DFT results

## wurtzite ZnO with 25% Co on the cation sublattice, stress-free, one quasi-random Zn36Co12O48 cell
HSE06 results
remark: the same calculation in r2SCAN+rVV10 missed its lab check; an electronic state is unsure
basal-plane high-frequency permittivity ε_∞,11, 3 ∥ c: 3.81
ion-clamped dielectric constant parallel to c: 3.86

## wurtzite GaN with 16.7% Cr on the cation sublattice, stress-free, one quasi-random Ga40Cr8N48 cell
HSE06 results
remark: the same calculation in r2SCAN+rVV10 missed its lab check; the cell is held, and may deform if free
basal-plane high-frequency permittivity ε_∞,11, 3 ∥ c: 6.04
ion-clamped dielectric constant parallel to c: 6.02

## (Mg, Si)-codoped w-Al0.67Sc0.33N with Mg on 2.08% and Si on 2.08% of cation sites, stress-free, one quasi-random Al30Sc16SiMgN48 cell
r2SCAN results
remark: the same calculation in r2SCAN+rVV10 missed its lab check
basal-plane high-frequency permittivity ε_∞,11, 3 ∥ c: 4.94
ion-clamped dielectric constant parallel to c: 5.19

## (Na, Y)-codoped w-ZnO with Na on 16.7% and Y on 16.7% of cation sites, stress-free, one quasi-random Zn32Na8Y8O48 cell
LDA results
remark: the same calculation in r2SCAN+rVV10 missed its lab check
basal-plane high-frequency permittivity ε_∞,11, 3 ∥ c: 4.32
ion-clamped dielectric constant parallel to c: 4.39